Relaxed structures from a DFT study of these cases:
- tetrakis(dimethylamido)hafnium adsorbed on a full inhibitor layer of (dimethylamino)trimethylsilane (bound by SiMe3(NMe2) + H* → SiC3H9* + C2H7N; 2.8 per nm²) on hydroxylated wurtzite ZnO(0001), with 5.6 bridging OH per nm²
- the reaction Hf(NMe2)4 → Hf(NMe2)3* + NMe2* (Hf(NMe2)4 = tetrakis(dimethylamido)hafnium) at a full inhibitor layer of (dimethylamino)trimethylsilane (bound by SiMe3(NMe2) + H* → SiC3H9* + C2H7N; 2.8 per nm²) on hydroxylated wurtzite ZnO(0001), with 5.6 bridging OH per nm²
- the reaction O-H* + Hf(NMe2)4 → O-Hf(NMe2)3* + HNMe2 (Hf(NMe2)4 = tetrakis(dimethylamido)hafnium) at a full inhibitor layer of (dimethylamino)trimethylsilane (bound by SiMe3(NMe2) + H* → SiC3H9* + C2H7N; 2.8 per nm²) on hydroxylated wurtzite ZnO(0001), with 5.6 bridging OH per nm²
- the reaction O-[C3H9Si]* + Hf(NMe2)4 → O-Hf(NMe2)3* + [C3H9Si]NMe2 (Hf(NMe2)4 = tetrakis(dimethylamido)hafnium) at a full inhibitor layer of (dimethylamino)trimethylsilane (bound by SiMe3(NMe2) + H* → SiC3H9* + C2H7N; 2.8 per nm²) on hydroxylated wurtzite ZnO(0001), with 5.6 bridging OH per nm²
- tetrakis(dimethylamido)hafnium adsorbed on a full inhibitor layer of (dimethylamino)trimethylsilane (bound by SiMe3(NMe2) + H* → SiC3H9* + C2H7N; 2.8 per nm²), less one molecule per cell, on hydroxylated wurtzite ZnO(0001), with 5.6 bridging OH per nm²
- the reaction O-H* + Hf(NMe2)4 → O-Hf(NMe2)3* + HNMe2 (Hf(NMe2)4 = tetrakis(dimethylamido)hafnium) at a full inhibitor layer of (dimethylamino)trimethylsilane (bound by SiMe3(NMe2) + H* → SiC3H9* + C2H7N; 2.8 per nm²), less one molecule per cell, on hydroxylated wurtzite ZnO(0001), with 5.6 bridging OH per nm²
- the reaction O-[C3H9Si]* + Hf(NMe2)4 → O-Hf(NMe2)3* + [C3H9Si]NMe2 (Hf(NMe2)4 = tetrakis(dimethylamido)hafnium) at a full inhibitor layer of (dimethylamino)trimethylsilane (bound by SiMe3(NMe2) + H* → SiC3H9* + C2H7N; 2.8 per nm²), less one molecule per cell, on hydroxylated wurtzite ZnO(0001), with 5.6 bridging OH per nm²
- the reaction Hf(NMe2)4 → Hf(NMe2)3* + NMe2* (Hf(NMe2)4 = tetrakis(dimethylamido)hafnium) at a full inhibitor layer of (dimethylamino)trimethylsilane (bound by SiMe3(NMe2) + H* → SiC3H9* + C2H7N; 2.8 per nm²), less one molecule per cell, on hydroxylated wurtzite ZnO(0001), with 5.6 bridging OH per nm²

They can include metastable forms and reference structures, such as a clean host or a free molecule. Learned potentials proposed many of the starting structures, and made any amorphous part.

A slab (C20H72HfN4O72Si4Zn64), relaxed in r2SCAN+rVV10 with the first 72 atoms held:
237
Lattice="12.9027 0 0 -6.4513 11.174 0 0 0 32.5" pbc="T T F"
H -0.041 1.796 6
H 6.411 1.796 6
H -1.653 4.59 6
H 4.798 4.59 6
H -3.266 7.383 6
H 3.185 7.383 6
H -4.879 10.177 6
H 1.572 10.177 6
O -0.044 1.796 6.964
O 3.194 1.811 6.997
O 6.407 1.796 6.964
O 9.645 1.811 6.997
O -1.657 4.589 6.964
O 1.581 4.605 6.997
O 4.794 4.589 6.964
O 8.033 4.605 6.997
O -3.27 7.383 6.964
O -0.032 7.398 6.997
O 3.182 7.383 6.964
O 6.42 7.398 6.997
O -4.883 10.176 6.964
O -1.644 10.192 6.997
O 1.569 10.176 6.964
O 4.807 10.192 6.997
Zn 4.696 0.817 7.592
Zn 11.148 0.817 7.592
Zn 1.662 0.919 7.625
Zn 8.113 0.919 7.625
Zn 3.084 3.61 7.592
Zn 9.535 3.61 7.592
Zn 0.049 3.712 7.625
Zn 6.5 3.712 7.625
Zn 1.471 6.404 7.592
Zn 7.922 6.404 7.592
Zn -1.564 6.506 7.625
Zn 4.887 6.506 7.625
Zn -0.142 9.197 7.592
Zn 6.309 9.197 7.592
Zn -3.177 9.299 7.625
Zn 3.275 9.299 7.625
O 1.54 0.836 9.559
O 7.991 0.836 9.559
O 4.808 0.884 9.586
O 11.26 0.884 9.586
O -0.073 3.629 9.559
O 6.379 3.629 9.559
O 3.196 3.677 9.586
O 9.647 3.677 9.586
O -1.686 6.423 9.559
O 4.766 6.423 9.559
O 1.583 6.471 9.586
O 8.034 6.471 9.586
O -3.298 9.216 9.559
O 3.153 9.216 9.559
O -0.03 9.264 9.586
O 6.421 9.264 9.586
Zn 3.163 1.796 10.166
Zn 9.615 1.796 10.166
Zn 1.551 4.59 10.166
Zn 8.002 4.59 10.166
Zn -0.062 7.383 10.166
Zn 6.389 7.383 10.166
Zn -1.675 10.177 10.166
Zn 4.776 10.177 10.166
Zn -0.034 1.787 10.272
Zn 6.417 1.787 10.272
Zn -1.647 4.58 10.272
Zn 4.804 4.58 10.272
Zn -3.26 7.374 10.272
Zn 3.191 7.374 10.272
Zn -4.873 10.168 10.272
Zn 1.578 10.168 10.272
O 3.122 1.765 12.124
O 9.576 1.762 12.123
O 1.496 4.554 12.13
O 7.954 4.55 12.131
O 6.348 7.348 12.124
O -0.103 7.351 12.124
O -1.727 10.137 12.131
O 4.723 10.136 12.133
O -0.026 1.813 12.231
O 6.431 1.81 12.231
O -1.63 4.602 12.23
O 4.823 4.6 12.228
O -3.248 7.399 12.231
O 3.204 7.397 12.233
O -4.857 10.185 12.23
O 1.598 10.185 12.231
Zn 4.77 0.849 12.671
Zn 11.22 0.848 12.679
Zn 9.61 3.646 12.673
Zn 3.155 3.652 12.666
Zn 1.543 6.439 12.679
Zn 7.996 6.436 12.676
Zn -0.069 9.235 12.672
Zn 6.381 9.232 12.673
Zn 1.559 0.86 12.941
Zn 8.016 0.859 12.948
Zn -1.664 6.449 12.95
Zn -0.059 3.652 12.972
Zn 6.395 3.65 12.968
Zn 4.788 6.445 12.952
Zn -3.285 9.236 12.972
Zn 3.167 9.234 12.977
O 4.753 0.831 14.599
O 11.206 0.825 14.608
O 3.136 3.646 14.59
O 9.601 3.629 14.598
O 1.525 6.424 14.607
O 7.983 6.414 14.603
O -0.082 9.223 14.597
O 6.369 9.215 14.598
O 1.578 0.881 14.933
O 8.038 0.878 14.941
O -1.646 6.468 14.944
O 4.808 6.458 14.946
O -0.054 3.657 15.002
O 6.405 3.655 14.993
O -3.28 9.243 15.002
O 3.171 9.237 15.012
Zn 3.237 1.836 15.268
Zn 9.695 1.826 15.303
Zn 1.621 4.617 15.311
Zn 8.082 4.607 15.303
Zn 0.011 7.419 15.301
Zn 6.467 7.409 15.295
Zn -1.6 10.2 15.303
Zn 4.852 10.193 15.311
Zn 6.257 1.7 15.542
Zn -0.197 1.698 15.55
Zn -1.818 4.509 15.574
Zn 4.63 4.499 15.579
Zn -3.425 7.285 15.558
Zn 3.029 7.279 15.56
Zn -5.045 10.095 15.569
Zn 1.404 10.094 15.579
O 3.008 5.415 16.669
O 9.473 5.4 16.665
O -0.204 11.003 16.657
O 6.249 10.988 16.662
O 4.509 2.588 16.753
O 10.966 2.556 16.789
O 1.259 8.149 16.797
O 7.733 8.134 16.785
H 2.921 5.281 17.617
H 9.388 5.26 17.612
H 6.177 10.848 17.61
H -2.677 10.859 17.644
H -0.291 10.878 17.606
H 2.264 0.604 17.681
H 7.043 5.264 17.753
H -0.949 6.169 17.822
H 3.836 10.876 17.829
H 8.767 0.599 17.906
H 0.577 5.278 17.859
H 5.513 6.144 17.856
C 3.227 0.462 18.187
Si 4.167 2.093 18.273
Si 10.686 2.126 18.34
C 6.505 6.034 18.315
C 0.01 6.075 18.349
Si 0.923 7.724 18.338
Si 7.409 7.689 18.323
C 9.755 0.489 18.372
H 2.099 3.441 18.633
H -1.148 9.094 18.606
H 5.347 9.069 18.609
H 6.58 1.567 18.689
H 0.152 1.421 18.824
H 8.633 3.503 18.775
H -3.136 7.014 18.866
H 3.258 7.005 18.923
H 3.012 0.073 19.186
C 3.037 3.286 19.174
C 9.611 3.372 19.248
C -0.228 8.948 19.181
C 6.258 8.896 19.189
C 5.735 1.922 19.285
C -0.621 2.012 19.32
H 3.518 4.256 19.336
H 10.104 4.348 19.318
H 6.35 5.653 19.328
C -3.923 7.604 19.343
H 0.248 9.922 19.333
H 9.593 0.134 19.394
H -0.214 5.743 19.368
C 2.485 7.637 19.37
H 6.744 9.86 19.376
H -0.21 3.014 19.473
H -3.525 8.614 19.485
H 2.914 8.638 19.48
H 6.018 2.888 19.714
H 5.599 1.22 20.116
H 2.784 2.883 20.161
H 5.946 8.499 20.16
H -0.525 8.58 20.168
H -0.794 1.575 20.308
H 9.432 3.036 20.274
H -4.106 7.182 20.335
H 2.283 7.255 20.376
H 4.992 5.257 21.025
H 1.452 10.954 21.006
H 7.84 1.535 21.167
H -4.173 11.083 21.205
H 7.38 4.439 21.465
H -2.535 10.497 21.556
C 7.832 0.602 21.734
H 3.695 4.562 22.001
C 4.741 4.874 22.026
C -3.404 11 21.988
H 1.558 2.101 22.192
H 8.745 0.565 22.35
N 5.595 3.779 22.416
N 6.633 0.49 22.529
N 3.415 1.122 22.509
C 6.992 4.161 22.458
H 0.098 9.551 22.5
H 4.828 5.722 22.724
H 7.615 3.332 22.823
H -3.823 10.347 22.771
C 2.264 1.854 23
Hf 5.227 1.879 23.035
H 7.166 5.014 23.132
C 0.114 10.388 23.214
H 2.573 2.795 23.469
H 1.71 1.282 23.761
H -0.796 10.316 23.82
H 0.97 10.232 23.887
N 5.072 1.986 25.07
H 3.943 0.22 25.221
H 6.106 3.799 25.293
C 4.383 0.99 25.861
C 5.582 3.057 25.899
H 3.563 1.434 26.447
H 4.772 3.578 26.434
H 5.056 0.489 26.574
H 6.284 2.686 26.661

A slab (C20H72HfN4O72Si4Zn64), relaxed in r2SCAN+rVV10 with the first 72 atoms held:
237
Lattice="12.9027 0 0 -6.4513 11.174 0 0 0 32.5" pbc="T T F"
H -0.041 1.796 6
H 6.411 1.796 6
H -1.653 4.59 6
H 4.798 4.59 6
H -3.266 7.383 6
H 3.185 7.383 6
H -4.879 10.177 6
H 1.572 10.177 6
O -0.044 1.796 6.964
O 3.194 1.811 6.997
O 6.407 1.796 6.964
O 9.645 1.811 6.997
O -1.657 4.589 6.964
O 1.581 4.605 6.997
O 4.794 4.589 6.964
O 8.033 4.605 6.997
O -3.27 7.383 6.964
O -0.032 7.398 6.997
O 3.182 7.383 6.964
O 6.42 7.398 6.997
O -4.883 10.176 6.964
O -1.644 10.192 6.997
O 1.569 10.176 6.964
O 4.807 10.192 6.997
Zn 4.696 0.817 7.592
Zn 11.148 0.817 7.592
Zn 1.662 0.919 7.625
Zn 8.113 0.919 7.625
Zn 3.084 3.61 7.592
Zn 9.535 3.61 7.592
Zn 0.049 3.712 7.625
Zn 6.5 3.712 7.625
Zn 1.471 6.404 7.592
Zn 7.922 6.404 7.592
Zn -1.564 6.506 7.625
Zn 4.887 6.506 7.625
Zn -0.142 9.197 7.592
Zn 6.309 9.197 7.592
Zn -3.177 9.299 7.625
Zn 3.275 9.299 7.625
O 1.54 0.836 9.559
O 7.991 0.836 9.559
O 4.808 0.884 9.586
O 11.26 0.884 9.586
O -0.073 3.629 9.559
O 6.379 3.629 9.559
O 3.196 3.677 9.586
O 9.647 3.677 9.586
O -1.686 6.423 9.559
O 4.766 6.423 9.559
O 1.583 6.471 9.586
O 8.034 6.471 9.586
O -3.298 9.216 9.559
O 3.153 9.216 9.559
O -0.03 9.264 9.586
O 6.421 9.264 9.586
Zn 3.163 1.796 10.166
Zn 9.615 1.796 10.166
Zn 1.551 4.59 10.166
Zn 8.002 4.59 10.166
Zn -0.062 7.383 10.166
Zn 6.389 7.383 10.166
Zn -1.675 10.177 10.166
Zn 4.776 10.177 10.166
Zn -0.034 1.787 10.272
Zn 6.417 1.787 10.272
Zn -1.647 4.58 10.272
Zn 4.804 4.58 10.272
Zn -3.26 7.374 10.272
Zn 3.191 7.374 10.272
Zn -4.873 10.168 10.272
Zn 1.578 10.168 10.272
O 3.121 1.77 12.123
O 9.577 1.757 12.123
O 7.951 4.546 12.13
O 1.494 4.559 12.131
O 6.353 7.346 12.124
O -0.107 7.355 12.125
O -1.729 10.144 12.131
O 4.729 10.132 12.131
O -0.027 1.819 12.23
O 6.433 1.806 12.233
O -1.633 4.607 12.231
O 4.826 4.594 12.229
O -3.251 7.404 12.231
O 3.207 7.392 12.233
O -4.858 10.192 12.23
O 1.599 10.179 12.229
Zn 11.224 0.845 12.674
Zn 4.767 0.856 12.677
Zn 9.609 3.643 12.669
Zn 3.153 3.656 12.669
Zn 1.539 6.444 12.681
Zn 7.999 6.432 12.676
Zn -0.072 9.24 12.674
Zn 6.386 9.229 12.674
Zn 1.559 0.868 12.943
Zn 8.018 0.851 12.946
Zn 4.794 6.44 12.947
Zn 6.396 3.644 12.973
Zn -0.061 3.656 12.972
Zn -1.667 6.454 12.952
Zn -3.285 9.242 12.971
Zn 3.171 9.231 12.972
O 11.215 0.813 14.6
O 4.742 0.854 14.606
O 9.6 3.616 14.592
O 3.128 3.661 14.592
O 1.515 6.443 14.61
O 7.991 6.399 14.603
O -0.096 9.242 14.598
O 6.382 9.204 14.601
O 1.574 0.897 14.933
O 8.044 0.856 14.94
O 4.823 6.448 14.941
O -1.654 6.481 14.948
O 6.404 3.639 15.005
O -0.06 3.669 15.002
O 3.184 9.229 15.002
O -3.285 9.257 15.001
Zn 9.698 1.811 15.291
Zn 3.227 1.854 15.291
Zn 1.613 4.634 15.308
Zn 8.084 4.594 15.31
Zn 0.001 7.439 15.304
Zn 6.48 7.399 15.297
Zn -1.611 10.22 15.309
Zn 4.864 10.184 15.305
Zn 6.268 1.69 15.54
Zn 3.045 7.28 15.539
Zn -0.204 1.703 15.556
Zn -1.825 4.513 15.564
Zn 4.627 4.497 15.584
Zn -3.432 7.289 15.565
Zn -5.04 10.11 15.558
Zn 1.405 10.082 15.589
O 3.001 5.448 16.661
O 9.479 5.374 16.666
O -0.23 11.034 16.664
O 6.27 10.979 16.66
O 10.967 2.522 16.767
O 4.453 2.619 16.781
O 7.766 8.099 16.783
O 1.248 8.215 16.788
H 9.404 5.206 17.609
H 2.916 5.338 17.611
H 6.201 10.835 17.607
H -0.323 10.924 17.614
H 2.241 0.674 17.838
H 3.891 10.846 17.773
H -2.696 10.936 17.841
H 7.056 5.235 17.862
H 0.591 5.369 17.858
H 5.548 6.156 17.859
H -0.93 6.266 17.89
H 8.799 0.515 17.955
C 3.207 0.563 18.348
Si 10.677 2.103 18.319
Si 4.147 2.196 18.328
Si 7.459 7.675 18.331
Si 0.976 7.799 18.344
C 9.815 0.428 18.363
C 6.516 6.044 18.364
C 0.046 6.162 18.38
H 8.562 3.395 18.654
H 2.127 3.622 18.692
H 5.421 9.084 18.653
H -1.052 9.207 18.74
H 6.5 1.47 18.82
H -3.094 6.957 18.845
H 3.35 7.101 18.795
H 0.067 1.314 19.023
H -0.125 3.06 19.137
C 9.512 3.29 19.187
C 3.067 3.443 19.222
C 6.354 8.92 19.199
C -0.097 9.046 19.25
C -0.634 2.105 19.302
C 5.736 2.078 19.311
H 9.957 4.281 19.322
C -3.858 7.574 19.325
C 2.585 7.692 19.304
H 6.857 9.882 19.34
H 9.719 0.045 19.383
H 2.997 0.227 19.368
H 6.16 3.078 19.441
H 3.583 4.399 19.356
H 6.309 5.717 19.389
H -0.14 5.819 19.403
H -3.435 8.577 19.442
H 2.995 8.697 19.443
H 0.413 10.009 19.359
H 9.289 2.904 20.187
H 2.806 3.077 20.22
H 6.08 8.553 20.192
H 5.566 1.663 20.308
H -4.031 7.174 20.328
H 2.434 7.259 20.298
H -0.329 8.692 20.259
H -0.829 2.03 20.376
H 7.894 0.794 20.759
H -1.225 4.503 21.099
H 11.399 0.1 21.459
H 7.514 3.161 21.676
C 8.143 0.513 21.792
H 0.736 3.167 21.773
H 2.393 10.849 21.754
C -1.586 4.409 22.135
H 10.225 4.468 22.102
H 4.783 9.63 22.081
H 6.361 10.445 22.115
H 7.213 0.146 22.256
C 5.28 10.596 22.258
N 8.705 1.621 22.531
C 7.768 2.72 22.651
N -1.148 3.171 22.742
H -1.218 5.286 22.689
C 0.298 3.089 22.78
H 6.825 2.397 23.119
H 0.619 2.137 23.212
H 8.182 3.518 23.279
H 0.733 3.899 23.386
Hf 10.493 1.761 23.512
N 4.971 11.137 23.566
H 4.936 9.281 24.574
H 6.496 10.115 24.614
C 5.407 10.273 24.637
N 10.106 2.332 25.422
H 8.417 1.079 25.479
H 5.149 10.71 25.603
H -1.232 3.699 25.688
C 8.951 1.793 26.113
C 10.814 3.298 26.232
H 8.239 2.584 26.394
H 10.166 4.143 26.514
H 9.238 1.269 27.037
H 11.184 2.851 27.167

A slab (C20H72HfN4O72Si4Zn64), relaxed in r2SCAN+rVV10 with the first 72 atoms held:
237
Lattice="12.9027 0 0 -6.4513 11.174 0 0 0 32.5" pbc="T T F"
H -0.041 1.796 6
H 6.411 1.796 6
H -1.653 4.59 6
H 4.798 4.59 6
H -3.266 7.383 6
H 3.185 7.383 6
H -4.879 10.177 6
H 1.572 10.177 6
O -0.044 1.796 6.964
O 3.194 1.811 6.997
O 6.407 1.796 6.964
O 9.645 1.811 6.997
O -1.657 4.589 6.964
O 1.581 4.605 6.997
O 4.794 4.589 6.964
O 8.033 4.605 6.997
O -3.27 7.383 6.964
O -0.032 7.398 6.997
O 3.182 7.383 6.964
O 6.42 7.398 6.997
O -4.883 10.176 6.964
O -1.644 10.192 6.997
O 1.569 10.176 6.964
O 4.807 10.192 6.997
Zn 4.696 0.817 7.592
Zn 11.148 0.817 7.592
Zn 1.662 0.919 7.625
Zn 8.113 0.919 7.625
Zn 3.084 3.61 7.592
Zn 9.535 3.61 7.592
Zn 0.049 3.712 7.625
Zn 6.5 3.712 7.625
Zn 1.471 6.404 7.592
Zn 7.922 6.404 7.592
Zn -1.564 6.506 7.625
Zn 4.887 6.506 7.625
Zn -0.142 9.197 7.592
Zn 6.309 9.197 7.592
Zn -3.177 9.299 7.625
Zn 3.275 9.299 7.625
O 1.54 0.836 9.559
O 7.991 0.836 9.559
O 4.808 0.884 9.586
O 11.26 0.884 9.586
O -0.073 3.629 9.559
O 6.379 3.629 9.559
O 3.196 3.677 9.586
O 9.647 3.677 9.586
O -1.686 6.423 9.559
O 4.766 6.423 9.559
O 1.583 6.471 9.586
O 8.034 6.471 9.586
O -3.298 9.216 9.559
O 3.153 9.216 9.559
O -0.03 9.264 9.586
O 6.421 9.264 9.586
Zn 3.163 1.796 10.166
Zn 9.615 1.796 10.166
Zn 1.551 4.59 10.166
Zn 8.002 4.59 10.166
Zn -0.062 7.383 10.166
Zn 6.389 7.383 10.166
Zn -1.675 10.177 10.166
Zn 4.776 10.177 10.166
Zn -0.034 1.787 10.272
Zn 6.417 1.787 10.272
Zn -1.647 4.58 10.272
Zn 4.804 4.58 10.272
Zn -3.26 7.374 10.272
Zn 3.191 7.374 10.272
Zn -4.873 10.168 10.272
Zn 1.578 10.168 10.272
O 3.118 1.767 12.124
O 9.576 1.758 12.123
O 7.952 4.546 12.13
O 1.497 4.558 12.131
O 6.351 7.348 12.122
O -0.104 7.355 12.123
O -1.73 10.144 12.13
O 4.726 10.136 12.131
O -0.025 1.815 12.231
O 6.432 1.805 12.233
O -1.633 4.604 12.23
O 4.824 4.593 12.229
O -3.249 7.403 12.23
O 3.207 7.394 12.233
O -4.859 10.192 12.231
O 1.598 10.182 12.23
Zn 11.222 0.847 12.678
Zn 4.765 0.855 12.677
Zn 9.609 3.642 12.671
Zn 3.153 3.652 12.672
Zn 1.541 6.443 12.679
Zn 7.998 6.433 12.671
Zn -0.073 9.24 12.671
Zn 6.382 9.232 12.673
Zn 4.793 6.44 12.944
Zn -1.665 6.452 12.947
Zn 1.558 0.865 12.951
Zn 8.018 0.854 12.951
Zn 6.396 3.645 12.972
Zn -0.059 3.654 12.969
Zn -3.286 9.241 12.97
Zn 3.17 9.234 12.972
O 4.741 0.85 14.605
O 11.21 0.82 14.605
O 9.599 3.619 14.596
O 3.131 3.651 14.596
O 1.521 6.44 14.608
O 7.987 6.404 14.596
O -0.096 9.239 14.594
O 6.371 9.209 14.598
O 1.57 0.888 14.948
O 8.043 0.863 14.947
O 4.82 6.449 14.938
O -1.647 6.477 14.94
O 6.404 3.643 15.002
O -0.053 3.668 14.995
O 3.178 9.231 15.001
O -3.287 9.253 14.999
Zn 3.227 1.845 15.298
Zn 9.7 1.818 15.303
Zn 1.618 4.631 15.307
Zn 8.082 4.601 15.305
Zn 0.006 7.436 15.298
Zn 6.476 7.403 15.29
Zn -1.613 10.215 15.307
Zn 4.852 10.188 15.315
Zn 6.262 1.691 15.542
Zn 3.045 7.281 15.538
Zn -0.207 1.705 15.561
Zn -1.819 4.512 15.561
Zn 4.63 4.497 15.58
Zn -3.428 7.287 15.553
Zn -5.051 10.099 15.565
Zn 1.4 10.085 15.584
O 3.008 5.443 16.661
O 9.476 5.394 16.652
O -0.233 11.023 16.66
O 6.234 10.966 16.666
O 4.473 2.605 16.781
O 10.99 2.551 16.773
O 7.757 8.112 16.775
O 1.25 8.21 16.783
H 2.927 5.333 17.612
H 9.41 5.251 17.599
H 6.155 10.814 17.611
H -0.32 10.907 17.609
H 7.082 5.226 17.85
H -0.91 6.254 17.847
H 2.262 0.684 17.858
H 8.755 0.789 17.889
H 0.606 5.352 17.882
H 5.572 6.141 17.862
H -2.686 10.929 17.869
H 3.73 10.944 18.112
Si 4.187 2.187 18.333
Si 7.475 7.671 18.322
Si 0.975 7.794 18.338
C 3.226 0.566 18.37
Si 10.742 2.207 18.353
C 6.545 6.032 18.359
C 0.048 6.155 18.373
C 9.67 0.665 18.482
H 2.202 3.656 18.708
H 5.431 9.057 18.672
H -1.059 9.198 18.724
H 6.533 1.415 18.817
H -3.044 7.027 18.778
H 3.346 7.096 18.802
H 0.074 1.171 18.939
H 8.82 3.733 18.898
H 0.058 2.922 19.103
C 3.139 3.459 19.236
H -2.509 4.521 19.199
C 6.371 8.899 19.21
C -0.106 9.04 19.237
C -0.536 2.017 19.261
C 5.788 2.054 19.297
C 9.84 3.579 19.261
C -3.828 7.583 19.296
C 2.583 7.702 19.298
H 6.867 9.865 19.345
H 0.402 10.004 19.342
H 3.011 0.242 19.393
H 6.233 3.048 19.394
H 3.678 4.403 19.359
H 6.348 5.705 19.385
H -0.177 5.83 19.394
H 2.993 8.71 19.407
H 9.365 0.479 19.517
H -3.449 8.596 19.464
H 2.875 3.105 20.237
H 6.108 8.53 20.206
H -0.34 8.689 20.247
H 5.617 1.672 20.308
H -0.711 1.931 20.338
H 9.768 3.332 20.326
H -3.974 7.12 20.276
H 2.436 7.3 20.305
H 4.291 10.303 20.716
H -0.044 4.226 21.163
H 7.833 2.226 21.432
H 7.568 3.967 21.359
H 1.922 10.581 21.599
H 5.604 11.059 21.62
C 4.632 10.571 21.725
H -1.568 4.787 21.873
C 7.693 3.117 22.048
H 1.004 2.133 22.09
C -0.612 4.311 22.101
H 4.784 9.628 22.274
N 10.146 0.26 22.403
H 6.746 3.005 22.599
C 2.397 10.807 22.566
N -0.823 3.017 22.709
H -0.042 4.982 22.763
N 8.817 3.313 22.933
C 0.429 2.348 23.004
H 8.161 0.291 23.116
H 8.611 5.412 23.109
H 2.465 9.863 23.127
Hf 10.385 2.067 23.298
H 0.248 1.393 23.513
H 1.069 2.951 23.665
C 8.669 4.509 23.736
H 7.76 4.481 24.356
H 9.522 4.635 24.412
N 10.599 1.78 25.312
H 3.266 11.049 25.387
H -1.344 3.626 25.607
C 10.152 0.623 26.055
C 11.188 2.774 26.184
H 10.982 0.141 26.595
H -0.862 2.364 26.748
H 9.39 0.885 26.806
H 10.467 3.157 26.923
